According to LAK with a full core hole on r2SCAN geometries, an O atom (neighbours Zn at 1.84 Å (which has 4 O), Ga at 1.91 Å (5 O), In at 2.15 Å (6 O)) in amorphous InGaZnO<sub>4</sub> (a-InGaZnO<sub>4</sub>) (pristine structure from quench run 1, 1 eV line broadening, absolute energy scale set by the measured peak of ZnO) (remark: not checked against measurements; a learned potential made the glass) has a peak cross-section of the O K-edge absorption (1st of 4 peaks) of 0.80 Mb, a peak cross-section of the O K-edge absorption (2nd of 4 peaks) of 0.78 Mb, a peak cross-section of the O K-edge absorption (3rd of 4 peaks) of 0.72 Mb and a peak cross-section of the O K-edge absorption (4th of 4 peaks) of 0.75 Mb.

At the r2SCAN with a full core hole level, an O atom (neighbours In at 2.08 Å (which has 5 O), In at 2.08 Å (5 O), In at 2.30 Å (6 O)) in amorphous In<sub>2</sub>O<sub>3</sub> (a-In<sub>2</sub>O<sub>3</sub>) (pristine structure from quench run 3, 1 eV line broadening, absolute energy scale set by the measured peak of ZnO) (remark: not checked against measurements; a learned potential made the glass) shows a peak cross-section of the O K-edge absorption (1st of 3 peaks) of 0.77 Mb, a peak cross-section of the O K-edge absorption (2nd of 3 peaks) of 0.63 Mb and a peak cross-section of the O K-edge absorption (3rd of 3 peaks) of 0.77 Mb.